Computed values

NiSb3O6 (P42); r2SCAN+U+rVV10; maximum local magnetic moment: 1.69 μB; saturation magnetization: 0.00 T; energy of the lowest non-ferromagnetic order relative to the ferromagnetic state: -4 meV per magnetic atom
Mo2Ca3O7 (Cc); r2SCAN+U; maximum local magnetic moment: 1.05 μB; saturation magnetization: 0.00 T; energy of the lowest non-ferromagnetic order relative to the ferromagnetic state: -39 meV per magnetic atom